Task: estimate the DFT-r2SCAN result for CeCo4B in P6/mmm.
Answer: density 8.65 g/cm³, energy relative to competing phases 40 meV/atom, crystal binding energy relative to isolated atoms 5.03 eV atom⁻¹ and total density of states (TDOS) at E_F 0.84 per eV per atom